First-principles data

When a surface Zr atom (bonded to 6 O, and to N of the adsorbate; 1.0 Å below the adsorbate-free surface's top heavy atom) beside the adsorbed product of the step O-H* + O-Hf(NEtMe)3* → (O)2Hf(NEtMe)2* + HNEtMe (earlier: Hf(NEtMe)4 binds at O-H and loses NEtMe as HNEtMe) on hydroxylated monoclinic ZrO2(001) surface (7.5 bridging OH/nm²) (coverage 0.93 × 10¹⁴ cm⁻²) is calculated with r2SCAN ΔSCF on r2SCAN+rVV10 geometries (remark: its lab check passed, but had no case like this; its calibration, in a metal, may not carry over; the product may have lower forms; less sure for a transition metal in a compound), the Zr 3d5/2 core ionization energy (relative to the vacuum level of the surface with no adsorbate, calibrated using one experimental peak) is 186.53 eV.